* Ru (0001), bare, reaction HfCp(NMe2)3 → C11H22HfN3* + H* (by C-H scission; HfCp(NMe2)3 = (cyclopentadienyl)tris(dimethylamido)hafnium) at a full inhibitor layer of (dimethylamino)trimethylsilane (bound by SiMe3(NMe2) → SiC5H14N* + ½ H2; 1.9 per nm²), 1.57 nm² supercell: r²SCAN+rVV10 (remark: an unconfirmed saddle; the inhibitors move aside, over an unknown barrier) reacting C-H distance at the transition state 1.59 Å, reacting H-Ru distance at the transition state 1.63 Å, reacting C-Ru distance at the transition state 2.34 Å
* W (110), bare, reaction Ru(EtCp)2 → C14H17Ru* + H* (by C-H scission; Ru(EtCp)2 = bis(ethylcyclopentadienyl)ruthenium) at a full inhibitor layer of acetic acid (bound by AcOH → C2H3O2* + ½ H2; 7.4 per nm²), less one molecule per cell,, 1.48 nm² supercell: r²SCAN+rVV10 reacting C-H distance at the transition state 1.69 Å, reacting H-W distance at the transition state 1.78 Å, reacting C-W distance at the transition state 2.50 Å
* bare Mo(110), reaction Ru(tmm)(CO)3 → C7H5O3Ru* + H* (by C-H scission; Ru(tmm)(CO)3 = tricarbonyl(trimethylenemethane)ruthenium) at a full inhibitor layer of butanal (bound by butanal → C4H7O* + ½ H2; 5.9 per nm²), 1.54 nm² cell: r²SCAN+rVV10 (remark: an unconfirmed saddle; the inhibitors move aside, over an unknown barrier) reacting C-H distance at the transition state 1.51 Å, reacting H-Mo distance at the transition state 1.86 Å, reacting C-Mo distance at the transition state 2.14 Å